{"formula": "BaUO2Br6", "sg": "P1", "xc": "GGA-PBEsol", "calculated minimum direct energy gap [eV]": 1.40}
{"formula": "AsISn", "sg": "Pnma", "xc": "rev-vdW-DF2", "heat of formation [eV atom⁻¹]": -0.2}
{"formula": "MgPdSc", "sg": "P-62m", "xc": "r²SCAN", "crystallographic density Dx [g/cm³]": 5.07, "energy relative to competing phases [meV/atom]": 11, "cohesive energy of the solid [eV atom⁻¹]": 3.89, "density of states at the Fermi level [per eV per atom]": 0.84}
{"formula": "Li2O8Ti3Zn", "sg": "R3m", "xc": "HSE", "calculated minimum direct energy gap [eV]": 4.09}
{"formula": "BiBrI2", "sg": "Immm", "xc": "HSE", "calculated E_gap [eV]": 1.7}
{"formula": "MoO5Tl4", "sg": "C2", "xc": "DD-r²SCANH with spin-orbit coupling", "lowest direct band-to-band transition energy minus band gap in DD-r2SCANH [eV]": 0.23}
{"formula": "I6PbPt", "sg": "P312", "xc": "r²SCAN", "Vzz(I) [10²¹ V/m²]": 78.13, "field-gradient asymmetry (Vxx − Vyy)/Vzz at the I nucleus": 0.50, "magnitude of e²Qq/h for ¹²⁷I [MHz]": 1299.7}
{"formula": "Au4Pb", "sg": "I4/m", "xc": "r²SCAN", "heat of formation [eV atom⁻¹]": 0.0}